Within SevenNet-l3i5 (machine-learned potential), La2TiZnBiAsO2 [I212121] is found to have a V/N of 21.5 A^3/atom.

A neutral Zn vacancy in LaAgZn2 [Fm-3m] (32-atom cell) was studied in DFT (r2SCAN), where its DOS near EF (about ±0.4 eV) equals 0.509 states/eV per atom.

Yb7Au3 [#186] was studied in DFT (PBEsol) (remark: doubtful: the average over energy may be far from the value at the Fermi level itself, and can even change the other way), where its DOS near EF (about ±0.4 eV) equals 6.555 states/eV per atom.

BaCdSe2O8 [P-1] was studied in DFT (r2SCAN), where its V/N equals 14.7 A^3/atom.

Within PET-MAD-S 1.6 (machine-learned potential), Hf2Zr2MoWIr2 [#115] is found to have a mixing enthalpy with respect to F-43m HfZrMoIr and F-43m HfZrWIr of 0.565 meV per atom.

A neutral As monovacancy (VAs) in InGa2AlAs4 [#121] (32 atoms per supercell, pure elements as reference) was studied in MACE-MPA-0 (machine-learned potential), where its ΔEf equals 2.46 eV.

Within DFT (PBEsol), Mo7WCr [Fmm2] is found to have a calculated bandgap energy of 0.00 eV.

Within r2SCAN+SOC, the (110) facet of TiWMoAl [#216] (4.4 Å thick film) is found to have a work function of 4.56 eV.

Within DFT (r2SCAN), a neutral native Ag interstitial (Ag_i) in Y4Ag [#87] (25-atom supercell) is found to have a DOS near EF (about ±0.4 eV) of 1.249 states/eV per atom.

Ca2ZrSnP4 [#10] was studied in DFT (r2SCAN), where its average distance from P to its 6 nearest neighbors equals 2.809 angstrom.

Within r2SCAN+rVV10, a neutral Co monovacancy (VCo) in W2CoPt [#139] (36 atoms per supercell, pure elements as reference) is found to have a ΔEf of 2.43 eV.

Sn3Bi6Sb2As [#12] was studied in DFT (PBEsol) (remark: doubtful: the cell and its end members may not have kept one structure), where its mixing enthalpy with respect to R-3m SnBi2Sb and R-3m SnBi2As equals 3.442 meV per atom.